First-principles data

crystal	symmetry	case	theory	formation energy [eV/atom]	measured
Fe2Pd3CuAl6	P-3m1	-	r2SCAN	-0.5	-
MnCr2Te4	#227	-	r2SCAN+rVV10	-0.5	-
CdTiN2	#33	-	r2SCAN	-0.9	-
PbHgO3	#167	-	r2SCAN	-0.7	-
wurtzite ZnTe	-	-	r2SCAN+rVV10	-0.5	ZnTe (F-43m): formation enthalpy = -119.3 kJ/mol (298 K)
LaBi2ScO6	P21	-	r2SCAN+rVV10	-2.6	-
Al3B2	Pmmm	no spin	r2SCAN	0.1	-
AgPF6	Fm-3m	-	r2SCAN	-2.4	-
BaMo2O7	#57	-	r2SCAN	-2.4	-
BPO4	#20	-	r2SCAN	-2.5	-
BaZnW2Te6	#2	-	r2SCAN	-0.5	-
YRhWO6	#4	-	r2SCAN	-2.3	-
Ti2MoAs5	#12	-	r2SCAN+rVV10	-0.6	-
Sr2RuO5	#64	-	r2SCAN	-2.2	-
BaHf5Sn3	#63	-	r2SCAN	-0.2	-
Bi2SnO4	#2	-	r2SCAN+rVV10	-1.4	-
CsLiMgBr4	P63	-	r2SCAN	-1.8	-
CrNi2Ir	#131	-	r2SCAN	-0.1	-
TeO	#4	-	r2SCAN+rVV10	-0.8	-
Sc(AsF6)F2	P212121	-	r2SCAN	-3.0	-
BiFeO3	#9	-	r2SCAN+rVV10	-1.4	-
CuAgBi	#1	-	r2SCAN+rVV10	0.0	-
Lu3InC	#221	-	PBEsol	-0.6	-
InVO4	#4	-	r2SCAN	-2.1	-